| Crystal | Symmetry | Case | Functional | Result | lab value |
|---|---|---|---|---|---|
| Fe2CoZn | P4/mmm | - | r2SCAN | magnetisation μ$_{0M}$ 1.72 T; spin polarisation at the Fermi level -54 % | - |
| RaCd$_{2}$Sb$_{2}$ | #164 | - | r2SCAN+rVV10 | E$_{hull}$ 9 meV/atom; crystal binding energy relative to isolated atoms 2.61 eV atom⁻¹; volumetric mass density 6.90 g/cc; SOC-corrected formation energy -0.628 eV atom⁻¹ | - |
| TiNb$_{2}$O$_{7}$ | #8 | - | r2SCAN+SOC | electronic band gap at the r2SCAN+SOC level 2.50 eV | - |
| C11H15BO3 | P-1 | - | r2SCAN+rVV10 | electron effective mass m* along a direction tilted 14° from the reciprocal axis a* 18 mₑ; electron effective mass m$_{e}$* at 14° to [11$\bar{1}$] 30 mₑ | - |
| BaAu$_{2}$SnSeS$_{3}$ | #1 | - | r2SCAN+SOC | magnitude of the valence-band spin splitting 26 meV; coefficient α of the SOC-induced valence-band spin splitting 0.30 eV Å; conduction-electron spin splitting 6 meV; spin-splitting coefficient α$_{CB}$ 0.25 eV Å | - |
| CsSb(AsO4)2 | P-3 | - | r2SCAN | electron effective mass 0.68 mₑ | - |
| BaRhIrCu | #160 | - | r2SCAN | C$_{11}$ 237 GPa; C$_{12}$ 93.6 GPa; C$_{13}$ 19.0 GPa; C$_{33}$ 125 GPa; C$_{44}$ 8.7 GPa; C$_{14}$ 5.3 GPa | - |
| LiRuAs | P4/nmm | 99Ru Mössbauer spectrum | r2SCAN | chemical isomer shift of Ru relative to ruthenium metal -0.48 mm/s; quadrupole coupling eQV_zz at the Ru site 0.37 mm/s; electric field gradient (EFG) V$_{zz}$ at ruthenium nuclei 4.73 ×10²¹ V/m²; ruthenium electric field gradient (EFG) asymmetry parameter 0.00 | - |
| LaYO$_{3}$ | #5 | - | r2SCAN | electron effective mass in a direction tilted 6 degrees from the perpendicular to the ab plane 0.72 mₑ; effective mass of electrons in the plane perpendicular to that direction 0.67 mₑ | - |
| Cs$_{3}$CoF$_{5}$ | #140 | - | r2SCAN+U | E$_{hull}$ 37 meV/atom; volumetric mass density 4.57 g/cc | - |
| Ce$_{2}$OCl$_{3}$ | #12 | - | r2SCAN+U | electric field gradient (EFG) V$_{zz}$ at oxygen nuclei 0.65 ×10²¹ V/m²; oxygen electric field gradient (EFG) asymmetry parameter 0.68; magnitude of e²qQ/h at the O site 0.405 MHz; highest pure quadrupole resonance frequency of oxygen 0.113 MHz | - |
| ZrPoO | #129 | - | r2SCAN+rVV10 | electron effective mass 1.30 mₑ | - |
| Gd2ZnO4 | C2/m | - | r2SCAN | bulk-to-shear modulus ratio 2.39; speed of longitudinal sound waves 5.22 km/s; v$_{t}$ 2.71 km/s; mean acoustic wave velocity 3.03 km/s; T$_{D}$ 368 K; minimum lattice thermal conductivity κ$_{min}$ 0.98 W/mK | - |
| La$_{8}$PdGa$_{2}$ | #12 | - | r2SCAN | E$_{form}$ -0.41 eV atom⁻¹ | - |
| 4H-SiC | - | - | r2SCAN | bandgap pressure coefficient α$_{P}$ 2.0 meV/GPa; calculated volumetric deformation potential of the energy gap -0.46 eV; calculated dE_g^dir/d ln V -0.71 eV; inverse volume compressibility 228 GPa | bulk modulus 220 GPa (4H, 300 K); SiC (4H, P63mc): pressure slope of the gap 2.7 meV/GPa (7 K, indirect, N-doped, up to 5 GPa) |
| C$_{14}$H$_{13}$IN$_{2}$PdS | #2 | - | HSE06 | calculated VBM–CBM gap 2.28 eV | - |
| Rb$_{2}$Ag$_{2}$NpSe$_{4}$ | #12 | - | r2SCAN+rVV10 | electric field gradient (EFG) V$_{zz}$ at rubidium nuclei -2.23 ×10²¹ V/m²; rubidium electric field gradient (EFG) asymmetry parameter 0.07; magnitude of e²qQ/h at the Rb site 7.20 MHz; highest pure quadrupole resonance frequency of rubidium 3.60 MHz; electric field gradient (EFG) V$_{zz}$ at silver nuclei -1.11 ×10²¹ V/m²; silver electric field gradient (EFG) asymmetry parameter 0.80 | - |
| ScRuAs | P-62m | - | r2SCAN | L* value 74; colour parameter a* 1; CIE 1976 b* coordinate -2; colour coordinate C* (CIELAB) 2 | - |
| ZnAl4As4Se | R3m | - | r2SCAN shifted to the HSE06 gap | static refractive index n(0) 2.76; high-frequency relative permittivity 7.64; refractive index n (λ = 589 nm) 3.00; Δn (long-wavelength limit) 0.018; birefringence Δn at 589 nm 0.030; direct absorption edge (α = 1 μm⁻¹) 2.66 eV | - |
| Y3MgRh4 | R-3m | - | r2SCAN | shortest Y–Rh distance 2.77 Å; shortest Mg–Rh distance 2.86 Å | - |
| MgAg$_{2}$ | #63 | - | r2SCAN | E$_{form}$ -0.14 eV atom⁻¹ | - |
| NaPdPtO$_{4}$ | #74 | - | r2SCAN | atomic volume 12.8 Å³/atom | - |
| Pd$_{3}$Ga$_{2}$Al$_{8}$ | #65 | - | r2SCAN | density of electronic states at ε$_{F}$ 0.20 per eV per atom | - |
| RbPaN$_{2}$ | #166 | - | r2SCAN | DOS effective mass m$_{d}$* of the conduction band 1.6 mₑ; effective conduction band density of states (300 K) 5.1e+19 per cm³; energy distance from the lowest conduction band to the next 1.08 eV; m$_{h}$ 0.93 mₑ; density of states effective mass of holes 2.9 mₑ; effective valence band density of states (300 K) 1.2e+20 per cm³ | - |
| Pb$_{2}$CeMnO$_{6}$ | #12 | - | HSE06 | calculated minimum direct band gap 2.58 eV; bandgap calculated with spin–orbit coupling (SOC) 2.49 eV | - |
| Sr2Rh4SnGe3 | P-4m2 | - | r2SCAN | electric field gradient (EFG) V$_{zz}$ at strontium nuclei 2.13 ×10²¹ V/m²; strontium electric field gradient (EFG) asymmetry parameter 0.30; magnitude of e²qQ/h at the Sr site 15.7 MHz; highest pure quadrupole resonance frequency of strontium 2.60 MHz; electric field gradient (EFG) V$_{zz}$ at tin nuclei -13.6 ×10²¹ V/m²; tin electric field gradient (EFG) asymmetry parameter 0.00 | - |
| Cu$_{2}$SbCl$_{6}$ | #5 | 121Sb Mössbauer spectroscopy | r2SCAN+rVV10 | mean IS (vs. InSb) -9.00 mm/s | - |
| ordered BeBr$_{1.5}$Cl$_{0.5}$ | #8 | - | r2SCAN+rVV10 | bandgap pressure coefficient α$_{P}$ -257 meV/GPa; calculated volumetric deformation potential of the energy gap 2.67 eV; calculated dE_g^dir/d ln V 3.00 eV; inverse volume compressibility 10.4 GPa | - |
| TlBiP$_{2}$S$_{6}$ | #4 | - | r2SCAN | 3p orbital population per P atom (occupied states) 2.9; 3p orbital population per S atom (occupied states) 4.5; occupied S 3p band center relative to the valence band maximum -2.33 eV | - |
| LaCuSeS | P21/c | - | r2SCAN | incompressibility 68 GPa | - |
| Pt3Ge | C2/m | - | r2SCAN | incompressibility 211 GPa | - |
| cubic MnFr3H6 | Fm-3m, cubic | - | r2SCAN+SOC | Mn orbital magnetic moment (spin quantization axis along a) -0.007 μ_B | - |